DFT results

zinc blende Si0.5Ge0.5, Si_{i}, an ordered alloy, charge +2, atom: Si with 4 Si at 2.48 to 2.49 Å and 6 Ge at 2.85 Å, part of the defect by HSE06 ΔSCF on r²SCAN geometries (remark: such values missed their lab check; one k-point can split like atoms by about 0.3 eV; the frozen core may make Si's shifts 10 to 20% too large) → Si 2p core-level shift relative to the perfect crystal 1.79 eV
amorphous Ga2O3 (a-Ga2O3), O atom (bonded to 3 Ga; 3.29 Å from the defect) at an O vacancy (charge +2; the missing O was bonded to 2 Ga; nearest metals Ga at 2.4 Å, Ga at 2.7 Å, Ga at 3.0 Å, Ga at 3.3 Å and Ga at 3.5 Å) by HSE06 on r²SCAN geometries (remark: such values missed their lab check; a learned potential made the glass) → ¹⁷O QCC (C_Q) 5.99 MHz
β-Ga2O3 (C2/m) with La on 8.33% of the Ga sites (3.2×10²¹ cm⁻³), periodic array of neutral dopants, site beside 6 O, at the undoped r2SCAN lattice, no spin-orbit coupling by TASK on r²SCAN geometries (remark: not checked against measurements) → doping-induced valence band edge shift (aligned at the host cores) -0.063 eV, band-unfolding weight of the VBM state 71 %, fraction of the valence band edge state on lanthanum 1.0 %, dopant-induced CB edge shift (host-core reference) 0.290 eV, CBM spectral weight 82 %, lanthanum character of the conduction band edge 1.1 %
additional tungsten atom in the amorphous Ni50Ta50 matrix, relaxed from the largest voids, mean over sites by r²SCAN (remark: this method missed its lab check; a learned potential made the glass; single hops understate the barrier to diffusion) → single-hop diffusion barrier, easiest hop 1.48 eV